First-principles data

[HSE06] Pt3Si [Pnma]: density of states within about 0.4 eV of the Fermi level = 0.202 states/eV per atom